First-principles data

compound, space group, method, formation energy [eV/atom]
monoclinic VMoCo₄, C2/m, revPBE, 0.01